DFT results

RuV₂ (103) surface [I4/mmm] | DFT-r2SCAN | specific surface energy 2.99 J/m²
MnAl3As4 [P-43m], (211) surface | DFT-r2SCAN | specific surface energy 0.80 J/m²
Ca5Mg4V6O24 [Fddd], (010) surface | DFT-r2SCAN | specific surface energy 1.42 J/m²
Zr₂HfN₄ (211) surface [I4̄2d] | DFT-r2SCAN | specific surface energy 2.06 J/m²
HfZr2 [Cmcm], (201) surface | DFT-r2SCAN | specific surface energy 2.02 J/m²
ordered OsSn₀.₅Si₁.₅ (110) surface [C222₁] | DFT-r2SCAN (remark: may be polar) | specific surface energy 1.30 J/m²
NbHf₃C₄ (201) surface [Cmmm] | DFT-r2SCAN | specific surface energy 1.71 J/m²
Ag₂Te₂S (201̄) surface [C2/m] | r²SCAN+rVV10 | specific surface energy 0.35 J/m²
GaRhMg₂ (311) surface [Fm3̄m] | r²SCAN+rVV10 (remark: perhaps lowered by a distortion) | specific surface energy 0.99 J/m²
SnPb₁₉O₂₀ (001) surface [P4] | DFT-r2SCAN | specific surface energy 0.07 J/m²
Sn₃Al₂Ir₃Ru₃Ta₅Li₂ (312̄) surface [C2] | DFT-r2SCAN (remark: may be polar) | specific surface energy 2.15 J/m²
V3Mo2Re4N8 [Pmn21], (101) surface | DFT-r2SCAN | specific surface energy 2.71 J/m²
Cu₂AgPSe₄ (102) surface [I4̄2m] | DFT-r2SCAN | specific surface energy 0.36 J/m²
WTa₂Al₂MgN₆ (001) surface [Cmcm] | DFT-r2SCAN | specific surface energy 2.90 J/m²
CdCa₃Se₄ (105) surface [I4/mmm] | r²SCAN+rVV10 | specific surface energy 0.71 J/m²
TiAl₆NiO₁₂ (101̄4) surface [R3] | DFT-r2SCAN | specific surface energy 1.76 J/m²
W₂ZrN₄ (100) surface [Pbcn] | DFT-r2SCAN (remark: may be polar) | specific surface energy 3.90 J/m²
LiAl2TaO6 [R3], (11-26) surface | DFT-r2SCAN | specific surface energy 1.60 J/m²
V₃Ta₂S₈ (111̄) surface [C2/m] | DFT-r2SCAN | specific surface energy 0.56 J/m²
Ta₂Hf₂Y₃LaN₁₀ (101̄) surface [P1] | DFT-r2SCAN | specific surface energy 1.55 J/m²
CuAl2PN4 [Pmc21], (100) surface | DFT-r2SCAN | specific surface energy 2.21 J/m²
Sn₂InCuPt₃Hf₃ (121) surface [Imm2] | DFT-r2SCAN | specific surface energy 1.80 J/m²
BaLaAlO4 [P212121], (120) surface | DFT-r2SCAN | specific surface energy 1.16 J/m²
IrGd₄Te₃ (110) surface [I4̄3m] | r²SCAN+rVV10 | specific surface energy 1.00 J/m²
FeMnSi₂ (101) surface [P2₁] | DFT-r2SCAN | specific surface energy 1.75 J/m²
Sc₂Ni₇O₁₀ (2̄12) surface [P1̄] | r²SCAN+U | specific surface energy 1.16 J/m²
Bi₂Y₅Te₄ (0001) surface [R3̄m] | r²SCAN+rVV10 | specific surface energy 0.13 J/m²
Tl3VO4 [Imm2], (010) surface | r²SCAN+rVV10 | specific surface energy 0.42 J/m²
AlRe₅WV₃ (001) surface [I4/mmm] | DFT-r2SCAN | specific surface energy 3.52 J/m²
NiCo₂Nb₂TiSi₃ (100) surface [P2₁/c], spin-paired calculation | DFT-r2SCAN | specific surface energy 2.68 J/m²
thiogallate-type Al₂CdS₄ (100) surface | DFT-r2SCAN | specific surface energy 0.66 J/m²
Al₇Zn₅Os₄Dy₃ (213̄0) surface [P6₃/mmc] | DFT-r2SCAN | specific surface energy 1.52 J/m²